{"compound": "PtSnTi₂S₈", "space_group": "P3m1", "method": "GFN1-xTB (tight binding)", "remark": "doubtful: it relaxed to a cell whose proportions differ from the given one's by over 8%", "calculated ε(lowest unoccupied) − ε(highest occupied) [eV]": 0.000}
{"compound": "Sn₃AuPt₄La₂", "space_group": "P4̄m2", "system": "neutral V_Pt (site 1 of 3), relative to the pure elements, supercell of 30 atoms", "method": "r²SCAN", "remark": "doubtful: it includes the strain energy of another functional's geometry", "formation energy [eV]": 0.61}
{"compound": "MgPt5Pd2", "space_group": "I4/mmm", "system": "(100) surface, 3.9 Å film", "method": "SevenNet-0 (machine-learned potential)", "surface formation energy [J m-2]": 1.53}
{"compound": "TaLiO₂", "space_group": "P6₃/mmc", "system": "(112̄0) slab, 5.8 Å thin film", "method": "TASK", "E_vac − E_CBM [eV]": 2.12}
{"compound": "Y6Rh5Ga", "space_group": "C2/m", "method": "vdW-DF", "density of electronic states g(E) within roughly 0.4 eV on either side of the Fermi level [states/eV per atom]": 0.559}
{"compound": "PdBaO₃", "space_group": "P6₃mc", "method": "SevenNet-l3i5 (machine-learned potential)", "elastic modulus C44 [GPa]": 9.15, "ν (Hill average)": 0.351}
{"compound": "In₂Ag₃Au₂", "space_group": "C2/m", "method": "OFR2", "remark": "doubtful: it includes the strain energy of another functional's geometry", "formation energy from the elements [eV/atom]": -0.09}
{"compound": "RhVSb", "space_group": "F4̄3m", "system": "(110) slab, 6.4 Å thin film", "method": "HSE06", "magnetic moment per atom [μB per atom]": 0.38}
{"compound": "IrMgP", "space_group": "Pnma", "method": "HSE06", "density of electronic states g(E) within roughly 0.4 eV on either side of the Fermi level [states/eV per atom]": 0.206}
{"compound": "AlCu₃Nb₂", "space_group": "P6₃/mmc", "system": "(101̄0) slab, 4.3 Å thin film", "method": "PBEsol+DMFT", "largest persistent d-electron local moment in the paramagnet [μ_B]": 0.203, "maximum instantaneous local moment of a d shell [μ_B]": 1.801, "m*/m_band": 1.129}
{"compound": "TaAsTe", "space_group": "Immm", "system": "(001) surface, 6.4 Å film", "method": "r²SCAN", "surface formation energy [J m-2]": 1.09}
{"compound": "NiSbAs", "space_group": "Pmn2₁", "system": "(010) slab, 9.8 Å thin film", "method": "HSE03+SOC", "remark": "doubtful: it includes the strain energy of another functional's geometry", "surface formation energy [J m-2]": 1.01}